First-principles data

According to DFT-PBEsol, β-beryllia has an electron effective mass of 0.58 m0. According to DFT-r2SCAN, La3MnAlS7 [P63] (spins ferromagnetic) has an E_f of -2.1 eV per atom.